{"compound": "orthorhombic CaMgBa2", "space_group": "#44", "method": "r2SCAN meta-GGA", "V/N [A^3/atom]": 43.2}
{"compound": "monoclinic CdSrH2O2F2", "space_group": "#6", "method": "r²SCAN+D3(BJ)-ATM", "V/N [A^3/atom]": 12.8}
{"compound": "AuAl4Si", "space_group": "P4/mmm", "method": "r2SCAN meta-GGA", "V/N [A^3/atom]": 17.9}
{"compound": "tetragonal TlZr2", "space_group": "#139", "method": "HISS", "V/N [A^3/atom]": 22.9}
{"compound": "orthorhombic ZrBiCuS4", "space_group": "#74", "system": "under 2 GPa pressure", "method": "DFT (PBEsol)", "V/N [A^3/atom]": 21.0}
{"compound": "trigonal TiNb2TaC4", "space_group": "#156", "method": "PET-OMat-S (machine-learned potential)", "V/N [A^3/atom]": 12.9}
{"compound": "trigonal Mo4W2C5Si", "space_group": "#156", "method": "DFT (PBEsol)", "V/N [A^3/atom]": 10.9}
{"compound": "cubic BiRb2Cs", "space_group": "#225", "method": "PBEsol+D3(BJ)", "V/N [A^3/atom]": 40.9}
{"compound": "monoclinic InRbSe", "space_group": "#11", "method": "PET-MAD-S 1.6 (machine-learned potential)", "V/N [A^3/atom]": 33.7}
{"compound": "double perovskite InAgCs2F6", "method": "OFR2", "V/N [A^3/atom]": 18.2}
{"compound": "Sn2GeSi", "space_group": "Pmm2", "method": "PET-OMat-S (machine-learned potential)", "V/N [A^3/atom]": 28.9}
{"compound": "triclinic TiHf2Se3S3", "space_group": "#1", "system": "under 4.5 GPa pressure", "method": "rVV10", "V/N [A^3/atom]": 21.2}